Simulation summary

crystal; space group; system; functional; G0W0 class margin [eV]; E_inv (G0W0, negative for inverted bands) [eV]
chalcopyrite ZnGeSb2; I-42d; start: HSE06; G₀W₀@HSE06 with spin-orbit coupling; 0.36; 0.36